Calculations on ZrSnTi2Te8 (C2/m) with r2SCAN+D3(BJ) yield a volume of 29.8 Å³/atom.
With DFT-r2SCAN, we obtain for SrCa₂SSe₂ (No. 71) (remark: doubtful) an electron effective mass of 0.41 m_e.